Simulation summary

According to DFT (PBEsol), Mg2Zn3SSe4 (#160) has a calculated Eg^dir of 1.601 eV.
According to HSE06 hybrid DFT, Ba2AlNbO6 (Fm-3m) (on the lattice of Ba2AlBiO6) (remark: without LO-TO splitting) has a top zone-centre optical mode of 726 1/cm.
At the PET-MAD-S 1.6 (machine-learned potential) level, AgY2Sc (#123) shows an elastic constant C44 of 37.11 GPa, a Poisson's ratio (Voigt–Reuss–Hill average) of 0.305, a polycrystalline longitudinal elastic wave velocity vl of 4.008 km s⁻¹, a polycrystalline shear wave velocity of 2.122 km s⁻¹ and a Debye temperature derived from elastic moduli of 236.5 K.
According to MS-B86bl, Hf2AlN (#166) has an E_f of -0.99 eV per atom.